First-principles data

Formula; Case; Method; Remark; Effective number of neighbours coordinating indium; Maximum In displacement from the ideal position [angstrom]; Mean V–X distance (X = bonded atom) [angstrom]; Smallest nearest-neighbor distance around V [angstrom]; Effective number of neighbours coordinating vanadium; Maximum V displacement from the ideal position [angstrom]
rutile TiO2 supercell (16 formula units) with 1 In and 1 V substituting for Ti atoms; lowest-energy configuration found, relaxed to zero stress, space group Cm; r²SCAN+rVV10; not checked against measurements; 6; 0.05; 1.794; 1.732; 4.3; 0.24